Calculated properties

DFT (r2SCAN) run on krauskopfite (BaSi2O4(OH)2·2H2O), (100) face, terminated by H (out of OH) over a half-occupied layer of O2H2, H, O (out of OH) and O, from the bulk band edges finished: ionization potential = 6.39 eV
hybrid DFT (HSE06) run on CsN3O4 (Pca21, #29), (110) face, terminated by NO over O, a half-occupied layer of N4O2 and Cs, from the bulk band edges finished: ionization potential = 8.32 eV
hybrid DFT (HSE06) run on C7H14Ag2N4S2 (P-1, #2), (001) face, terminated by N over AgC, from the bulk band edges finished: ionization potential = 7.04 eV
hybrid DFT (HSE06) run on Ba2InNbO6 (Fm-3m, #225), (100) face, terminated by InNbO4 over O, from the bulk band edges finished: ionization potential = 6.86 eV
hybrid DFT (HSE06) run on MgCr2O4 (Cmcm), (130) surface, ending in O over Mg, from the bulk band edges finished: ionization potential = 5.55 eV
hybrid DFT (HSE06) run on BiScO3 (R3c, #161), (11-20) face, terminated by O over O and O, from the bulk band edges finished: ionization potential = 7.12 eV
hybrid DFT (HSE06) run on LaNiSb (F-43m), (111) surface, ending in La over Ni, from the bulk band edges finished: ionization potential = 2.80 eV
hybrid DFT (HSE06) run on Zn2TeSe (I-42d), (110) surface, ending in Zn over TeSe, from the bulk band edges finished: ionization potential = 5.90 eV
hybrid DFT (HSE06) run on CuHPO4 (R-3, #148), (10-11) face, terminated by CuHO2 over O and O, from the bulk band edges finished: ionization potential = 8.80 eV
hybrid DFT (HSE06) run on SrMg2Bi2 (P-3m1), (10-11) surface, ending in Mg over Bi, from the bulk band edges finished: ionization potential = 3.86 eV
hybrid DFT (HSE06) run on Ba3Ta6Si4O26 (P-62m, #189), (0001) face, terminated by 6 O over 3 Ta, from the bulk band edges finished: ionization potential = 9.10 eV
hybrid DFT (HSE06) run on triclinic CaSi2O5, (011) face, terminated by Si over O, from the bulk band edges finished: ionization potential = 7.75 eV
DFT (r2SCAN) run on BaCaV2O7 (Pnma), (100) surface, ending in O over Ba, from the bulk band edges finished: ionization potential = 6.76 eV
DFT (r2SCAN) run on BaSm2PtO5 (P4/mbm, #127), (100) face, terminated by Sm over 2 O, from the bulk band edges (remark: The ionisation energy lies outside the usual range, so it may be wrong; 4f levels left out) finished: ionization potential = 1.51 eV
r2SCAN+U run on MgZnMnF6 (P-31c), (10-12) surface, ending in 2 F over 2 F and MgZn, from the bulk band edges finished: ionization potential = 7.29 eV
r2SCAN+rVV10 run on ordered AgGaTe1.5Se0.5 (C2, #5), (11-1) face, terminated by GaTe over AgTe, from the bulk band edges finished: ionization potential = 5.25 eV